Simulation summary

At the HSE12s level, MgAg<sub>2</sub>Cu (I4/mmm, #139) ((110) plane strained biaxially by -1.2%) shows a V/N of 16.4 Å3/atom.
According to PET-OMAD-S+D3(BJ) (machine-learned potential), Sc<sub>3</sub>In<sub>3</sub>TiSe<sub>8</sub> (R-3m, #166) has a V/N of 23.2 Å3/atom.